Computed values

compound	symmetry	system	functional	result
Mo2S3Te	P3m1	-	rev-vdW-DF2	lattice constant a 3.258 angstrom; cell length c 25.46 angstrom
BiSc3Se2Te3S	-	2D sheet	DFT (PBE)	lattice constant a 4.029 angstrom; lattice parameter b 7.094 angstrom; vertical distance between the top and bottom atoms 6.931 angstrom